Calculated properties

## tetragonal Ba₂ZrPbO₆ (#123), under uniaxial strain of +1.5% in the [001] direction
DFT-PBEsol results
energy relative to the unstrained cell: 2.260 meV/atom
uniaxial stress, positive in tension: 3.347 GPa

## orthorhombic HfNbTi₂O₈ (#47), biaxially strained by +2% in the (100) plane
MACE-MPA-0 (machine-learned potential) results
energy relative to the unstrained cell: 7.610 meV/atom
mean in-plane stress, positive in tension: 5.163 GPa

## L12 TiCo₃, biaxially strained by -1% in the (110) plane
MEAM (force field) results
energy relative to the unstrained cell: 2.609 meV/atom
mean in-plane stress, positive in tension: -3.605 GPa

## W2Ag (Fmmm), +0.75% uniaxial strain along [100]
PET-OMAD-S (machine-learned potential) results
energy relative to the unstrained cell: 0.498 meV/atom
uniaxial stress, positive in tension: 1.331 GPa

## monoclinic W₄SSe₇ (#8), +3% [100] uniaxial strain, lateral dimensions fixed
r2SCAN+rVV10 results
energy relative to the unstrained cell: 2.027 meV/atom
uniaxial stress, positive in tension: 1.047 GPa

## hexagonal Sn₆SiO₈ (#186), biaxially strained by -0.8% in the (0001) plane
SevenNet-l3i5 (machine-learned potential) results
energy relative to the unstrained cell: 0.533 meV/atom
mean in-plane stress, positive in tension: -0.580 GPa

## monoclinic SnSiO₄ (#3), under uniaxial strain of -1.5% in the [010] direction
DFT-PBEsol results
energy relative to the unstrained cell: 0.408 meV/atom
uniaxial stress, positive in tension: -0.469 GPa

## orthorhombic Ni₂AuIn₃ (#65), under uniaxial strain of +2% in the [010] direction
PET-OMat-S (machine-learned potential) results
energy relative to the unstrained cell: 2.285 meV/atom
uniaxial stress, positive in tension: 1.931 GPa

## Mg2Cu (Fddd), +2% uniaxial strain along [010], other dimensions held
PET-OMat-S (machine-learned potential) results
energy relative to the unstrained cell: 2.033 meV/atom
uniaxial stress, positive in tension: 1.765 GPa

## hexagonal CaAgAs (#194), under uniaxial strain of +3% in the [112̄0] direction
SevenNet-l3i5 (machine-learned potential) results
energy relative to the unstrained cell: 4.358 meV/atom
uniaxial stress, positive in tension: 2.042 GPa

## Ru4PtCu4Al3 (Cm), -1% biaxial strain in the (001) plane
MACE-MPA-0 (machine-learned potential) results
energy relative to the unstrained cell: 2.346 meV/atom
mean in-plane stress, positive in tension: -2.882 GPa

## monoclinic AlNbO₄ (#12), biaxially strained by -3% in the (001) plane
SevenNet-l3i5 (machine-learned potential) results
energy relative to the unstrained cell: 23.95 meV/atom
mean in-plane stress, positive in tension: -10.80 GPa

## trigonal MgCdSTe (#156), biaxially strained by +1% in the (0001) plane
PBE+D3(BJ) results
energy relative to the unstrained cell: 1.270 meV/atom
mean in-plane stress, positive in tension: 0.695 GPa

## rock-salt SnSe, under uniaxial strain of +0.75% in the [001] direction
PET-OMat-S (machine-learned potential) results
energy relative to the unstrained cell: 0.519 meV/atom
uniaxial stress, positive in tension: 0.802 GPa

## rhombohedral InAlNSb (#160), biaxially strained by -1% in the (0001) plane
MACE-MPA-0 (machine-learned potential) results
energy relative to the unstrained cell: 0.965 meV/atom
mean in-plane stress, positive in tension: -0.720 GPa

## YBi2O4Cl (P4/mmm), +0.75% uniaxial strain along [001]
DFT-PBE results
energy relative to the unstrained cell: 0.117 meV/atom
uniaxial stress, positive in tension: 0.528 GPa